DFT results

Task: estimate the vdW-DF-cx result for Rh$_{3}$Cu$_{6}$InSn$_{2}$ in C2/m (remark: doubtful: it includes the strain energy of another functional's geometry).
Answer: excess enthalpy over a mechanical mixture of P4/mmm RhCu$_{2}$In and P4/mmm RhCu$_{2}$Sn -7.112 meV atom⁻¹